Simulation summary

1. non-crystalline Ga₂O₃, O atom (neighbours Ga at 1.89 Å (which has 5 O), Ga at 1.89 Å (3 O), Ga at 1.92 Å (6 O); 2.79 Å from the defect) at interstitial H (charge -1; as H on metal; nearest metals Ga at 1.6 Å, Ga at 2.4 Å, Ga at 2.6 Å, Ga at 2.9 Å and Ga at 2.9 Å): LAK ΔSCF on r²SCAN geometries (remark: not checked against measurements; a learned potential made the glass; the structure isn't a minimum in HSE06; usually not the lowest form at this charge; without the cell's charged background, about 0.2 eV higher per unit of positive charge) ΔE_B(O 1s) with respect to the pristine-film O average -0.43 eV